DFT results

crystal  symmetry  method  plasma energy [eV]  rms band velocity at the Fermi level [×10⁵ m/s]  ρ<sub>0λ</sub> product [×10⁻¹⁶ Ω m²]  ħω_p,min [eV]  max. plasma freq. [eV]  ρλ product along the best axis [×10⁻¹⁶ Ω m²]
Hf<sub>4</sub>AlC<sub>2</sub>S  P-6m2  r2SCAN  3.18  5.69  28.4  1.96  3.64  22.0
Ca<sub>2</sub>LaRu  Pnma  r2SCAN  1.94  2.70  38.5  1.63  2.19  32.7